crystal & symmetry & system & functional & remark & vacuum work function [eV] \\
\hline
ZrRu2Si2 & #139 & (100) surface plane, 4.1 Å thick layer & hybrid DFT (HSE06) & - & 4.82 \\
Ti3Ir & #71 & (010) surface plane, 6.6 Å thick layer & HSE03 & - & 4.52 \\
Ti4NbRu5 & #123 & (110) surface plane, 6.5 Å thick layer & DFT (r2SCAN) & - & 4.59 \\
ScSnTe & #129 & (101) surface plane, 11.1 Å thick layer & DFT-PBEsol & - & 4.68 \\
Sc5Co2 & C2/c & (110) surface, 10.8 Å film & BEEF-vdW & - & 3.26 \\
MgSc3Ru2 & #123 & (110) surface plane, 6.8 Å thick layer & vdW-DF2 & - & 3.41 \\
SrZn2Ge2 & #129 & (100) surface plane, 8.7 Å thick layer & HSE12s & - & 3.81 \\
HfZrVS6 & #146 & free-standing 2D crystal, N = 2 layers & DFT (LDA) & - & 6.09 \\
ScZr2Bi & #63 & (001) surface plane, 8.5 Å thick layer & BEEF-vdW & - & 3.82 \\
TaRhSi & #62 & (001) surface plane, 10.9 Å thick layer & DFT-PBEsol & - & 4.30 \\
LaZn2In & - & slab cut parallel to the (001) plane, slab thickness of about 8 Å, indexed in the ordered cell, In atoms nearest the surface replaced with Al & DFT (r2SCAN) & - & 3.19 \\
MnPd3Ga2 & #123 & (110) surface plane, 8.9 Å thick layer & DFT-PBEsol & - & 4.67 \\
Ba3Cu2Si4 & #12 & (001) surface plane, 8.7 Å thick layer & HISS+SOC & - & 3.04 \\
CoGaGe & - & slab cut parallel to the (110) plane, slab thickness of about 10 Å, indexed in the ordered cell, Co atoms nearest the surface replaced with Fe & DFT-PBEsol & - & 4.65 \\
Ti2Pt3Zn2 & R-3m & (0001) surface, 13.2 Å film & OFR2 & - & 4.43 \\
Pd3Te2 & Ibam & (010) surface, 5.5 Å film & hybrid DFT (HSE06) & - & 4.74 \\
ZrMoGe & #62 & (001) surface plane, 4.1 Å thick layer & HSE12s & - & 4.31 \\
PtAuAgZn & #99 & (110) surface plane, 4.1 Å thick layer & r2SCAN+SOC & - & 4.80 \\
Sc5BiTe4 & Immm & (010) surface, 5.8 Å film & DFT-PBEsol & - & 3.77 \\
Pt4PdNi5 & #123 & (101) surface plane, 10.6 Å thick layer & DFT-PBEsol & doubtful: the cells may differ in a second way, such as a distortion that only some of them made, so their differences needn't come from the stated change & 5.11 \\
RhPt2B & #59 & (100) surface plane, 8.3 Å thick layer & r2SCAN+SOC & doubtful: the cells may differ in a second way, such as a distortion that only some of them made, so their differences needn't come from the stated change & 5.22 \\
GeC & #10 & free-standing 2D crystal, N = 3 layers & DFT (LDA) & - & 4.62 \\
Ca3Pd2Au & #65 & (010) surface plane, 14.8 Å thick layer & DFT (r2SCAN) & - & 2.73 \\
CaAgGe2 & P21/m & (010) surface, 4.2 Å film & vdW-DF2 & - & 4.33 \\
ScNi2Ge2 & #139 & (100) surface plane, 3.9 Å thick layer & r2SCAN+rVV10 & - & 4.56 \\
Y5Ir4Ni & #123 & (101) surface plane, 9.8 Å thick layer & BEEF-vdW & - & 3.81 \\
GaGe2Bi & - & (110) film, about 8 Å thick, with Sn for the outermost Bi & DFT-PBEsol & - & 4.35 \\
Y4Ag2InGa & #166 & (11-20) surface plane, 12.8 Å thick layer & DFT-PBEsol & - & 3.63 \\
Ba3Pd2Cu2 & #12 & (010) surface plane, 6.6 Å thick layer & hybrid DFT (HSE06) & - & 2.73 \\
NbW2Mo2S10 & Cm & sheet, 2 layers & r2SCAN+D3(BJ) & - & 5.97 \\
Hf2TaMoSi2 & #26 & (110) surface plane, 9.7 Å thick layer & vdW-DF-cx & - & 2.85 \\
ThPt2 & #139 & (001) surface plane, 14.3 Å thick layer & hybrid DFT (HSE06) & doubtful & 3.68 \\